Simulation summary

## IrPt5Ge3 [I-4m2]
r²SCAN results
formation enthalpy: -0.39 eV per atom

## L10 PtHg
r²SCAN results
formation enthalpy: -0.01 eV per atom

## SrBi2O4 [P21/m]
r2SCAN+rVV10 results
formation enthalpy: -1.82 eV per atom

## CaLa2Sb2Te3 [P4/nmm]
r2SCAN+rVV10 results
formation enthalpy: -1.59 eV per atom